## (0001) surface of α-quartz SiO2 bearing 9.7 geminal silanols per nm², band of the torsion of OH bonded to Si (one mode per cell) at the reacting site after the step O-H* + SiMe3(NMe2) → O-SiMe3* + HNMe2, lateral cell size 1.4 nm²
rev-vdW-DF2 results
remark: such values missed their lab check in r2SCAN+rVV10; the product may have lower forms; less sure, as it couples to atoms that were held
harmonic frequency: 739 cm-1